CoRh2Ir8 in C2/m by r2SCAN meta-GGA -> bulk modulus 340 GPa
Sc2RhAl in P4/mmm by r2SCAN meta-GGA -> plasma frequency 4.47 eV, rms electron group velocity at EF 4.89 ×10⁵ m/s, resistivity–mean free path product (ρλ) 13.4 ×10⁻¹⁶ Ω m², minimum plasma energy ħω_p 4.22 eV, maximum Drude plasma frequency 4.59 eV, resistivity–mean free path product along the best axis 12.7 ×10⁻¹⁶ Ω m²
SrPd6As4 in P-6m2 by r2SCAN meta-GGA -> modulus of rigidity (G) 28.5 GPa, Young's modulus 79.6 GPa, Poisson's ratio (μ) 0.40, D_calc 8.96 g/cm3, bulk modulus B 127 GPa, elastic anisotropy index Aᵁ 0.09
UPoO in P4/nmm by r2SCAN+rVV10 -> saturation magnetization 0.33 T, spin polarization at the Fermi level 65 %
Ba2Al4Ge3Si in P-4m2 by r2SCAN meta-GGA -> imaginary part of the interband dielectric function at 3 eV 20, imaginary part of the interband dielectric function at 5 eV 6.2
Fe4(PO4)3(OH)3 in C2/c by HSE06 hybrid DFT -> calculated minimum direct energy gap 3.70 eV
SmZrF7 in P21 by r2SCAN meta-GGA -> density-of-states mass of conduction electrons 5.3 m₀, effective density of states at the conduction band edge at 300 K 3.1e+20 per cm³, energy offset of the second conduction band from the first 0.00 eV, hole effective mass 23 m₀, effective hole mass for density of states calculations 17 m₀, NV (300 K) 1.8e+21 per cm³
Pd3AuSb8 in R-3 by r2SCAN meta-GGA -> plasma frequency 3.16 eV, rms electron group velocity at EF 5.50 ×10⁵ m/s, resistivity–mean free path product (ρλ) 28.5 ×10⁻¹⁶ Ω m², minimum plasma energy ħω_p 3.11 eV, maximum Drude plasma frequency 3.25 eV, resistivity–mean free path product along the best axis 27.3 ×10⁻¹⁶ Ω m²
Cr3FeAl2 in P4mm by r2SCAN meta-GGA -> NN Cr–Cr separation 2.47 Å, shortest Cr–Fe distance 2.49 Å, shortest Fe–Al distance 2.57 Å, shortest Cr–Al distance 2.58 Å
V4SnGeC2 in P-6m2 by r2SCAN meta-GGA -> partial DOS of V 3d states at EF per eV and V atom 0.99, partial DOS of Sn 5s states at EF per eV and Sn atom 0.064, partial DOS of Sn 5p states at EF per eV and Sn atom 0.17, partial DOS of Ge 4s states at EF per eV and Ge atom 0.031, partial DOS of Ge 4p states at EF per eV and Ge atom 0.23, partial DOS of C 2p states at EF per eV and C atom 0.085
K2NaZnH5 in I4/mcm by r2SCAN shifted to the HSE06 gap -> long-wavelength limit of the optical refractive index n∞ 1.69, ion-clamped dielectric constant 2.87, refractive index n (λ = 589 nm) 1.74, zero-frequency electronic birefringence Δn(0) 0.015, birefringence at a wavelength of 589 nm 0.021, νd 21
Ni7As2Te in I4/mmm by r2SCAN meta-GGA -> C11 250 GPa, C12 112 GPa, C13 144 GPa, C33 214 GPa, C44 68.3 GPa, C66 -1.2 GPa